Relaxed structures from a DFT study of an O vacancy near the interface of HfO2 on GaN(0001)

They can include metastable forms and reference structures, such as a clean host or a free molecule. Learned potentials proposed many of the starting structures, and made any amorphous part.

A periodic cell (Ga75H4Hf36N75O72, charge +1, net moment 1 μB), relaxed in r2SCAN:
262
Lattice="11.4785 0 0 -0.4415 11.47 0 0.3635 -0.1144 23.3649" pbc="T T T"
N 6.715 0.422 0.082
N 8.944 2.602 0.063
N 5.779 3.371 0.072
N 2.562 3.975 0.113
N 10.979 4.725 0.133
N 4.894 6.37 0.093
N 1.831 7.027 0.128
N 10.251 7.878 0.096
N 0.997 10.254 0.102
N 0.57 1.588 0.159
N 6.997 8.637 0.2
N 4.164 9.343 0.207
N 8.012 5.636 0.261
N 9.327 10.927 0.322
N 3.667 0.975 0.364
Ga 4.368 4.562 0.725
Ga 0.557 8.433 0.708
Ga 8.812 9.08 0.725
Ga 8.48 0.845 0.781
Ga 10.729 2.91 0.807
Ga 7.548 3.788 0.781
Ga 1.258 5.265 0.8
Ga 9.837 6.109 0.822
Ga 5.839 10.079 0.843
Ga 2.798 10.591 0.766
Ga 5.391 1.621 0.878
Ga 2.243 2.197 0.894
Ga 6.631 6.859 0.937
Ga 3.555 7.6 0.882
Ga -0.339 11.386 0.98
N 8.468 0.76 2.747
N 7.576 3.812 2.75
N 4.443 4.569 2.716
N 0.513 8.39 2.704
N 8.882 9.132 2.721
N 5.378 1.537 2.805
N 2.267 2.253 2.826
N 10.677 2.999 2.776
N 1.356 5.315 2.758
N 9.778 6.099 2.774
N 6.663 6.852 2.841
N 3.577 7.614 2.808
N 5.825 9.972 2.795
N 2.729 10.662 2.755
N -0.374 11.412 2.876
Ga 6.713 0.268 3.428
Ga 3.607 0.973 3.407
Ga 8.903 2.531 3.407
Ga 5.797 3.331 3.395
Ga 2.694 4.055 3.401
Ga 11.083 4.797 3.409
Ga 8.02 5.586 3.425
Ga 4.888 6.33 3.426
Ga 1.796 7.102 3.399
Ga 10.224 7.892 3.381
Ga 7.13 8.662 3.41
Ga 4.056 9.413 3.402
Ga 0.981 10.137 3.426
Ga 9.309 10.909 3.409
Ga 0.502 1.745 3.46
N 5.805 3.304 5.349
N 6.704 0.232 5.37
N 3.602 0.982 5.357
N 0.497 1.755 5.4
N 8.901 2.52 5.372
N 2.704 4.058 5.361
N 11.09 4.811 5.373
N 8.013 5.588 5.377
N 4.909 6.348 5.373
N 1.811 7.106 5.363
N 10.217 7.879 5.353
N 7.132 8.643 5.367
N 4.046 9.398 5.36
N 0.954 10.152 5.381
N 9.326 10.919 5.364
Ga 8.464 0.73 6.012
Ga 5.372 1.503 5.966
Ga 2.276 2.261 5.979
Ga 10.661 3.036 6.032
Ga 7.576 3.798 5.991
Ga 4.474 4.565 5.987
Ga 1.374 5.326 6.007
Ga 9.78 6.1 6.009
Ga 6.679 6.865 6.003
Ga 3.579 7.623 5.996
Ga 0.492 8.375 6.02
Ga 8.893 9.143 6.021
Ga 5.807 9.914 5.999
Ga 2.723 10.667 5.998
Ga 11.094 11.43 5.997
N 5.384 1.482 7.908
N 2.281 2.259 7.926
N 7.587 3.789 7.945
N 4.487 4.562 7.933
N 2.717 10.668 7.949
N 11.537 -0.025 7.952
N 8.467 0.711 7.969
N 10.673 3.039 8.008
N 1.375 5.326 7.978
N 9.774 6.095 7.977
N 6.675 6.868 7.969
N 3.574 7.621 7.961
N 0.482 8.374 7.984
N 8.894 9.147 7.983
N 5.8 9.903 7.951
Ga 3.62 0.992 8.539
Ga 5.807 3.261 8.522
Ga 2.722 4.038 8.538
Ga 6.689 0.206 8.585
Ga 0.536 1.741 8.594
Ga 8.895 2.493 8.576
Ga 11.089 4.84 8.641
Ga 8 5.585 8.576
Ga 4.9 6.349 8.58
Ga 1.816 7.113 8.609
Ga 7.127 8.659 8.627
Ga 4.043 9.4 8.598
Ga 0.94 10.175 8.567
Ga 9.356 10.918 8.639
Ga 10.192 7.871 8.653
N 6.697 0.187 10.537
N 3.646 0.999 10.468
N 5.816 3.236 10.451
N 2.754 4.027 10.478
N 7.968 5.575 10.534
N 0.935 10.188 10.506
N 0.572 1.753 10.573
N 8.897 2.466 10.551
N 4.873 6.349 10.551
N 1.795 7.108 10.601
N 10.178 7.864 10.623
N 7.117 8.677 10.587
N 4.029 9.404 10.564
N 9.384 10.921 10.61
N 11.091 4.85 10.663
Ga 7.552 3.761 11.031
Ga 2.374 2.259 11.132
Ga 10.677 3.014 11.071
Ga 4.521 4.516 11.078
Ga 1.459 5.269 11.135
Ga 6.658 6.896 11.103
Ga 0.463 8.44 11.122
Ga 2.706 10.71 11.085
Ga 8.444 0.653 11.158
Ga 5.398 1.479 11.167
Ga 3.562 7.643 11.198
Ga 11.582 -0.028 11.259
Ga 9.682 6.106 11.315
Ga 5.768 9.927 11.274
Ga 8.877 9.152 11.355
O 10.611 2.762 12.919
O 7.528 3.636 12.913
O 4.812 4.22 12.905
O 2.055 5.252 12.947
H 8.839 9.238 12.907
O 2.518 11.02 12.874
O 5.385 1.25 12.976
O 2.53 2.387 13.037
O 6.377 6.925 12.964
O 0.63 8.627 13
O 0.353 0.079 13.138
O 8.314 0.573 13.086
O 9.16 6.204 13.09
O 3.398 7.83 13.101
O 5.644 9.897 13.153
Hf 8.823 2.435 13.894
Hf 6.46 5.133 13.93
Hf 1.524 7.032 13.885
Hf 0.709 1.929 13.992
Hf 3.923 0.816 14.174
Hf 5.128 8.037 14.215
Hf 3.367 4.335 14.321
Hf 1.228 10.188 14.335
O 4.753 5.959 14.647
Hf 6.859 11.075 14.595
O 11.415 5.978 14.681
O 9.119 4.057 15.027
Hf 9.409 6.168 15.025
O 6.826 8.968 15.024
O 1.909 0.817 15.17
O 1.522 3.399 15.227
O 3.082 10.42 15.166
O 10.475 1.819 15.367
O 2.421 5.908 15.41
O 5.557 0.354 15.549
O 7.706 1.721 15.49
O 4.067 2.578 15.477
O 1.434 8.262 15.484
O 7.382 6.041 15.561
O 11.319 10.165 15.797
O 8.541 10.782 15.859
O 4.292 8.343 16.133
O 9.659 7.938 16.22
Hf 0.689 4.947 16.321
Hf 10.744 0.207 16.688
Hf 5.97 2.155 16.729
Hf 7.888 8.981 16.693
Hf 9.358 3.159 16.885
O 9.936 5.276 16.901
Hf 4.174 10.361 16.867
Hf 2.964 7.101 17.011
Hf 2.524 2.242 17.05
Hf -0.011 8.596 17.173
O 6.219 10.193 17.165
O 4.687 5.81 17.288
O 7.417 3.556 17.36
O 2.418 4.397 17.383
Hf 6.702 5.563 17.522
O 0.696 6.595 17.522
O 0.862 1.199 17.566
O 11.379 3.581 17.562
O 3.592 0.544 17.689
O 6.966 7.562 17.891
O 2.062 8.909 17.853
O 9.786 1.458 18.032
O 4.427 2.851 18.103
O 10.632 10.208 18.195
O 6.162 0.979 18.357
O 8.202 9.649 18.701
Hf 3.83 4.732 18.823
Hf 10.389 5.656 18.876
O 8.397 5.811 18.883
O 4.421 9.865 18.867
O 3.101 6.734 19.051
O 10.374 7.683 19.121
Hf 11.529 2.289 19.192
Hf 6.375 10.602 19.193
O 2.142 2.729 19.308
O 5.863 4.87 19.292
O 10.06 3.742 19.616
Hf 4.302 1.177 19.656
Hf 7.945 7.637 19.742
Hf 2.846 8.951 19.717
Hf 9.654 10.526 19.969
O 11.413 0.598 20.313
O 6.443 8.94 20.44
O 2.359 10.756 20.352
O 8.359 0.21 20.458
O 5.702 0.093 20.745
O 5.53 2.538 20.704
O 1.372 5.133 20.702
O 1.343 7.902 20.819
O 3.893 4.723 20.976
O 9.047 8.794 21.033
O 10.079 5.923 21.075
O 3.994 7.939 21.116
Hf 6.143 4.447 21.213
O 6.909 6.491 21.183
O 11.187 9.891 21.233
O 2.957 1.52 21.33
O 11.663 2.885 21.275
O 7.922 3.45 21.268
Hf 10.842 7.862 21.318
Hf 2.633 6.458 21.427
Hf 7.087 1.38 21.519
Hf 2.128 3.373 21.454
Hf 1.449 -0.034 21.63
Hf 9.979 3.943 21.669
Hf 5.777 8.039 22.065
H 8.273 5.765 22.636
H 3.997 0.964 22.711
H 9.787 10.814 22.675

A periodic cell (Ga75H4Hf36N75O72), relaxed in r2SCAN:
262
Lattice="11.4785 0 0 -0.4415 11.47 0 0.3635 -0.1144 23.3649" pbc="T T T"
N 6.716 0.419 0.082
N 8.94 2.601 0.067
N 5.779 3.368 0.077
N 2.562 3.974 0.108
N 10.975 4.726 0.138
N 4.897 6.37 0.095
N 1.833 7.027 0.125
N 10.25 7.876 0.094
N 0.996 10.253 0.108
N 0.567 1.588 0.167
N 6.998 8.635 0.2
N 4.166 9.344 0.206
N 8.011 5.636 0.262
N 9.326 10.926 0.325
N 3.665 0.975 0.357
Ga 4.368 4.562 0.716
Ga 0.557 8.43 0.699
Ga 8.813 9.078 0.721
Ga 8.48 0.844 0.781
Ga 10.726 2.911 0.803
Ga 7.546 3.787 0.778
Ga 1.26 5.264 0.792
Ga 9.836 6.11 0.822
Ga 5.839 10.076 0.839
Ga 2.798 10.591 0.76
Ga 5.389 1.619 0.873
Ga 2.243 2.2 0.888
Ga 6.628 6.859 0.934
Ga 3.557 7.599 0.872
Ga -0.339 11.384 0.981
N 8.468 0.759 2.749
N 4.443 4.569 2.714
N 0.514 8.388 2.702
N 8.883 9.131 2.721
N 5.378 1.535 2.803
N 2.268 2.252 2.824
N 10.677 2.999 2.777
N 7.576 3.812 2.75
N 1.357 5.314 2.755
N 9.777 6.098 2.775
N 6.664 6.851 2.84
N 3.579 7.614 2.804
N 5.826 9.971 2.794
N 2.73 10.661 2.754
N -0.374 11.411 2.878
Ga 6.713 0.267 3.426
Ga 3.607 0.972 3.405
Ga 8.903 2.531 3.407
Ga 5.796 3.33 3.392
Ga 2.695 4.054 3.398
Ga 11.085 4.797 3.406
Ga 8.02 5.585 3.425
Ga 4.888 6.329 3.423
Ga 1.798 7.1 3.394
Ga 10.226 7.891 3.381
Ga 7.131 8.66 3.408
Ga 4.057 9.411 3.399
Ga 0.982 10.134 3.422
Ga 9.309 10.908 3.409
Ga 0.503 1.745 3.458
N 5.806 3.303 5.348
N 6.704 0.232 5.369
N 3.603 0.981 5.357
N 0.499 1.754 5.399
N 8.902 2.52 5.372
N 2.706 4.057 5.359
N 11.093 4.81 5.372
N 8.014 5.586 5.378
N 4.911 6.346 5.371
N 1.814 7.104 5.36
N 10.218 7.878 5.353
N 7.133 8.641 5.366
N 4.048 9.396 5.358
N 0.955 10.15 5.378
N 9.327 10.918 5.364
Ga 8.465 0.73 6.013
Ga 5.373 1.504 5.968
Ga 2.277 2.261 5.982
Ga 10.662 3.036 6.033
Ga 7.576 3.798 5.995
Ga 4.474 4.565 5.99
Ga 1.378 5.324 6.009
Ga 9.783 6.097 6.012
Ga 6.679 6.863 6.006
Ga 3.582 7.62 5.999
Ga 0.496 8.372 6.019
Ga 8.894 9.141 6.022
Ga 5.81 9.912 5.999
Ga 2.724 10.665 5.996
Ga 11.096 11.428 5.996
N 11.538 -0.028 7.95
N 5.385 1.484 7.908
N 2.282 2.259 7.927
N 7.585 3.789 7.948
N 4.487 4.562 7.934
N 5.804 9.902 7.949
N 2.718 10.664 7.945
N 8.469 0.713 7.967
N 10.675 3.039 8.007
N 1.382 5.323 7.978
N 9.779 6.091 7.978
N 6.677 6.866 7.968
N 3.578 7.616 7.962
N 0.487 8.369 7.98
N 8.895 9.145 7.981
Ga 3.62 0.988 8.537
Ga 5.804 3.264 8.534
Ga 6.692 0.207 8.585
Ga 0.535 1.739 8.596
Ga 8.896 2.494 8.58
Ga 2.726 4.037 8.553
Ga 8.003 5.586 8.583
Ga 4.904 6.346 8.594
Ga 1.821 7.108 8.618
Ga 7.128 8.654 8.635
Ga 4.046 9.397 8.597
Ga 0.941 10.17 8.568
Ga 9.357 10.917 8.641
Ga 11.1 4.839 8.65
Ga 10.197 7.87 8.652
N 6.7 0.192 10.532
N 3.646 0.988 10.462
N 5.809 3.243 10.462
N 2.761 4.018 10.49
N 7.977 5.577 10.534
N 0.933 10.181 10.504
N 0.568 1.749 10.569
N 8.897 2.47 10.55
N 4.878 6.346 10.56
N 1.802 7.102 10.604
N 10.185 7.866 10.614
N 7.119 8.671 10.59
N 4.035 9.403 10.555
N 9.381 10.921 10.607
N 11.11 4.848 10.667
Ga 7.55 3.768 11.038
Ga 2.373 2.246 11.13
Ga 10.679 3.015 11.075
Ga 4.518 4.521 11.124
Ga 6.665 6.888 11.137
Ga 0.468 8.432 11.133
Ga 2.706 10.699 11.083
Ga 8.444 0.656 11.163
Ga 5.396 1.48 11.164
Ga 1.482 5.262 11.18
Ga 3.57 7.645 11.203
Ga 11.581 -0.032 11.264
Ga 9.698 6.106 11.309
Ga 5.774 9.931 11.273
Ga 8.88 9.149 11.354
O 10.608 2.773 12.923
O 7.526 3.642 12.907
O 4.82 4.239 12.947
H 8.855 9.237 12.904
O 2.509 10.977 12.871
O 5.367 1.258 12.969
O 2.524 2.311 13.021
O 2.111 5.255 12.975
O 6.388 6.913 12.979
O 0.625 8.603 13.007
O 0.338 0.075 13.134
O 8.307 0.585 13.085
O 9.212 6.224 13.08
O 3.399 7.868 13.091
O 5.653 9.926 13.14
Hf 8.82 2.442 13.897
Hf 1.56 7.017 13.887
Hf 0.722 1.94 13.985
Hf 6.479 5.088 14.014
Hf 3.898 0.805 14.152
Hf 5.143 8.038 14.205
Hf 1.212 10.176 14.343
Hf 3.5 4.358 14.471
Hf 6.854 11.082 14.604
O 11.436 5.968 14.678
O 4.754 6.053 14.651
O 9.024 4.081 15.025
Hf 9.429 6.177 15.016
O 6.833 8.983 15.003
O 1.856 0.792 15.175
O 1.532 3.394 15.222
O 3.06 10.441 15.183
O 10.455 1.845 15.372
O 2.431 5.931 15.444
O 5.547 0.369 15.527
O 7.701 1.72 15.487
O 4.016 2.5 15.503
O 1.439 8.266 15.495
O 7.41 6.13 15.565
O 11.296 10.148 15.796
O 8.543 10.775 15.856
O 4.291 8.39 16.139
O 9.666 7.934 16.224
Hf 0.704 4.942 16.315
Hf 10.733 0.204 16.673
Hf 5.962 2.239 16.651
Hf 7.875 8.95 16.677
Hf 9.36 3.159 16.885
O 9.965 5.261 16.87
Hf 4.186 10.404 16.859
Hf 2.966 7.153 17.014
Hf 2.503 2.219 17.06
O 6.234 10.207 17.14
Hf -0.015 8.593 17.181
O 4.655 5.875 17.311
O 7.455 3.531 17.418
O 2.445 4.363 17.35
Hf 6.677 5.527 17.458
O 0.688 6.584 17.531
O 0.841 1.19 17.577
O 11.39 3.585 17.575
O 3.544 0.523 17.719
O 6.941 7.557 17.879
O 2.032 8.914 17.878
O 9.78 1.454 18.031
O 4.406 2.839 18.12
O 10.629 10.213 18.195
O 6.118 0.969 18.338
O 8.201 9.638 18.684
Hf 3.828 4.742 18.802
O 8.407 5.816 18.829
Hf 10.393 5.654 18.853
O 4.426 9.861 18.854
O 3.063 6.734 19.073
O 10.383 7.683 19.116
Hf 11.51 2.284 19.194
Hf 6.38 10.614 19.166
O 2.097 2.761 19.319
O 5.859 4.861 19.266
Hf 4.332 1.175 19.623
O 10.056 3.749 19.615
Hf 7.935 7.626 19.709
Hf 2.854 8.954 19.721
Hf 9.65 10.517 19.961
O 11.413 0.589 20.314
O 8.365 0.213 20.445
O 6.443 8.947 20.43
O 2.357 10.739 20.376
O 5.715 0.09 20.742
O 5.542 2.535 20.705
O 1.331 5.143 20.734
O 1.338 7.918 20.832
O 3.878 4.72 20.956
O 9.037 8.783 21.015
O 10.056 5.927 21.068
O 3.998 7.939 21.121
Hf 6.14 4.442 21.18
O 6.901 6.488 21.164
O 11.168 9.891 21.249
O 2.95 1.52 21.319
O 11.646 2.874 21.286
O 7.923 3.454 21.268
Hf 10.834 7.859 21.307
Hf 2.115 3.367 21.433
Hf 2.621 6.456 21.408
Hf 7.091 1.374 21.513
Hf 1.445 -0.034 21.625
Hf 9.975 3.954 21.661
Hf 5.785 8.041 22.045
H 8.272 5.763 22.636
H 3.99 0.966 22.704
H 9.792 10.811 22.678

A periodic cell (Ga75H4Hf36N75O72, charge +2), relaxed in r2SCAN:
262
Lattice="11.4785 0 0 -0.4415 11.47 0 0.3635 -0.1144 23.3649" pbc="T T T"
N 6.712 0.423 0.089
N 8.939 2.601 0.062
N 5.774 3.378 0.072
N 2.555 3.979 0.12
N 10.975 4.721 0.13
N 4.885 6.372 0.099
N 1.826 7.028 0.139
N 10.25 7.877 0.098
N 0.994 10.255 0.098
N 0.569 1.591 0.151
N 6.994 8.635 0.199
N 4.159 9.341 0.209
N 8.009 5.635 0.262
N 9.325 10.928 0.321
N 3.663 0.978 0.365
Ga 4.362 4.564 0.735
Ga 0.552 8.437 0.716
Ga 8.809 9.081 0.727
Ga 8.479 0.844 0.789
Ga 10.725 2.909 0.812
Ga 7.546 3.788 0.788
Ga 1.25 5.266 0.811
Ga 9.834 6.107 0.825
Ga 5.834 10.079 0.846
Ga 2.794 10.593 0.769
Ga 5.386 1.625 0.882
Ga 2.239 2.197 0.901
Ga 6.632 6.858 0.944
Ga 3.547 7.604 0.897
Ga -0.342 11.388 0.98
N 8.466 0.762 2.749
N 4.438 4.572 2.72
N 0.508 8.394 2.707
N 8.878 9.134 2.721
N 5.374 1.54 2.806
N 2.261 2.255 2.829
N 10.673 3.001 2.778
N 7.572 3.813 2.752
N 1.349 5.318 2.764
N 9.774 6.1 2.775
N 6.659 6.854 2.845
N 3.571 7.617 2.817
N 5.821 9.974 2.795
N 2.723 10.665 2.755
N -0.378 11.416 2.874
Ga 6.71 0.271 3.427
Ga 3.603 0.975 3.408
Ga 8.9 2.532 3.411
Ga 5.793 3.333 3.397
Ga 2.688 4.057 3.405
Ga 11.077 4.798 3.414
Ga 8.017 5.587 3.428
Ga 4.883 6.333 3.431
Ga 1.788 7.105 3.405
Ga 10.219 7.893 3.383
Ga 7.126 8.665 3.412
Ga 4.051 9.418 3.403
Ga 0.977 10.14 3.429
Ga 9.306 10.911 3.41
Ga 0.497 1.747 3.464
N 5.801 3.307 5.35
N 6.701 0.237 5.368
N 3.597 0.984 5.357
N 0.492 1.758 5.403
N 8.899 2.523 5.375
N 2.697 4.062 5.364
N 11.083 4.814 5.378
N 8.008 5.59 5.38
N 4.904 6.352 5.377
N 1.802 7.11 5.367
N 10.212 7.88 5.354
N 7.129 8.647 5.369
N 4.04 9.404 5.359
N 0.948 10.154 5.384
N 9.323 10.923 5.365
Ga 8.461 0.733 6.012
Ga 5.368 1.506 5.963
Ga 2.272 2.263 5.978
Ga 10.657 3.039 6.036
Ga 7.573 3.8 5.989
Ga 4.468 4.567 5.983
Ga 1.366 5.329 6.009
Ga 9.774 6.103 6.012
Ga 6.675 6.869 6
Ga 3.571 7.63 5.99
Ga 0.484 8.379 6.024
Ga 8.892 9.147 6.018
Ga 5.801 9.92 5.991
Ga 2.717 10.671 5.999
Ga 11.091 11.433 5.997
N 5.38 1.485 7.905
N 2.278 2.261 7.925
N 7.584 3.791 7.945
N 4.481 4.562 7.93
N 5.79 9.913 7.943
N 11.536 -0.02 7.954
N 8.466 0.715 7.973
N 10.67 3.043 8.017
N 1.364 5.33 7.984
N 9.763 6.099 7.984
N 6.67 6.876 7.97
N 3.561 7.629 7.955
N 0.47 8.378 7.992
N 8.897 9.152 7.981
N 2.712 10.672 7.952
Ga 3.617 0.997 8.536
Ga 5.805 3.262 8.513
Ga 2.713 4.041 8.529
Ga 6.686 0.212 8.579
Ga 0.536 1.744 8.592
Ga 8.893 2.496 8.575
Ga 11.077 4.846 8.646
Ga 7.99 5.584 8.571
Ga 4.886 6.355 8.553
Ga 1.807 7.118 8.605
Ga 7.125 8.678 8.601
Ga 4.037 9.405 8.593
Ga 0.936 10.178 8.567
Ga 9.358 10.922 8.637
Ga 10.182 7.87 8.664
N 5.815 3.236 10.443
N 6.698 0.194 10.535
N 3.648 1.005 10.468
N 2.745 4.034 10.471
N 7.938 5.577 10.541
N 4.855 6.358 10.523
N 0.935 10.19 10.511
N 0.579 1.756 10.574
N 8.898 2.472 10.559
N 1.784 7.113 10.6
N 7.117 8.71 10.558
N 4.027 9.406 10.565
N 9.391 10.924 10.612
N 11.068 4.862 10.683
N 10.162 7.857 10.651
Ga 7.546 3.751 11.038
Ga 4.517 4.522 11.04
Ga 6.633 6.937 11.012
Ga 8.448 0.655 11.145
Ga 2.379 2.266 11.129
Ga 10.684 3.015 11.067
Ga 1.445 5.274 11.122
Ga 0.455 8.443 11.121
Ga 2.705 10.717 11.081
Ga 5.399 1.483 11.162
Ga 3.551 7.646 11.184
Ga 11.589 -0.022 11.26
Ga 9.638 6.105 11.345
Ga 5.764 9.938 11.263
Ga 8.868 9.165 11.354
O 10.65 2.747 12.913
O 7.542 3.649 12.941
O 4.858 4.276 12.866
O 2.052 5.25 12.932
O 6.331 7.067 12.886
H 8.803 9.242 12.909
O 2.553 11.034 12.876
O 5.419 1.263 12.977
O 2.568 2.411 13.04
O 0.641 8.637 13
O 0.396 0.076 13.144
O 8.342 0.573 13.077
O 8.974 6.151 13.122
O 3.393 7.813 13.102
O 5.638 9.919 13.157
Hf 6.529 5.318 13.754
Hf 8.852 2.436 13.875
Hf 1.519 7.028 13.875
Hf 0.736 1.918 13.996
Hf 3.966 0.814 14.177
Hf 5.09 8.112 14.22
Hf 3.386 4.34 14.264
Hf 1.262 10.183 14.329
Hf 6.884 11.088 14.572
O 4.848 5.918 14.656
O 11.395 5.976 14.658
O 9.277 4.024 15.022
O 6.817 8.978 15.045
Hf 9.405 6.152 15.055
O 3.138 10.377 15.138
O 1.993 0.833 15.175
O 1.564 3.386 15.236
O 10.512 1.78 15.351
O 2.446 5.895 15.376
O 7.718 1.747 15.476
O 4.187 2.652 15.462
O 7.364 5.88 15.534
O 1.436 8.249 15.478
O 5.589 0.328 15.568
O -0.126 10.178 15.795
O 8.541 10.8 15.862
O 9.649 7.939 16.201
O 4.293 8.304 16.152
Hf 0.689 4.928 16.299
Hf 10.76 0.207 16.691
Hf 7.901 9.015 16.711
Hf 5.957 2.058 16.816
Hf 9.331 3.149 16.869
O 9.862 5.29 16.932
Hf 4.181 10.318 16.879
Hf 2.549 2.25 17.039
Hf 2.957 7.055 17.02
O 7.318 3.578 17.239
Hf -0.003 8.59 17.161
O 6.212 10.168 17.213
O 4.703 5.755 17.281
O 2.408 4.417 17.386
O 11.346 3.589 17.537
O 0.693 6.58 17.49
O 0.885 1.215 17.556
Hf 6.703 5.58 17.573
O 3.65 0.552 17.655
O 7.006 7.556 17.878
O 2.066 8.888 17.85
O 9.783 1.464 18.015
O 4.434 2.836 18.109
O 10.631 10.196 18.186
O 6.206 0.96 18.411
O 8.208 9.642 18.721
Hf 3.822 4.706 18.846
Hf 10.376 5.644 18.883
O 8.374 5.782 18.936
O 4.406 9.872 18.889
O 3.118 6.716 19.046
O 10.372 7.669 19.113
Hf 11.537 2.298 19.186
Hf 6.377 10.565 19.239
O 2.142 2.753 19.298
O 5.859 4.85 19.307
O 10.057 3.73 19.616
Hf 4.29 1.131 19.704
Hf 2.832 8.941 19.727
Hf 7.956 7.624 19.771
Hf 9.663 10.519 19.973
O 11.418 0.599 20.294
O 2.367 10.77 20.343
O 6.44 8.901 20.445
O 8.361 0.189 20.475
O 5.518 2.51 20.72
O 1.38 5.134 20.717
O 5.699 0.065 20.778
O 1.349 7.888 20.822
O 3.896 4.712 20.991
O 9.057 8.784 21.043
O 10.078 5.918 21.077
O 3.99 7.938 21.115
Hf 6.14 4.429 21.238
O 6.905 6.471 21.201
O 11.201 9.884 21.217
O 2.947 1.522 21.324
O 11.658 2.881 21.268
O 7.917 3.43 21.264
Hf 10.85 7.849 21.329
Hf 7.092 1.369 21.534
Hf 2.117 3.376 21.477
Hf 2.645 6.451 21.454
Hf 1.444 -0.035 21.634
Hf 9.975 3.933 21.678
Hf 5.767 8.02 22.09
H 8.267 5.766 22.638
H 3.997 0.967 22.714
H 9.775 10.819 22.673
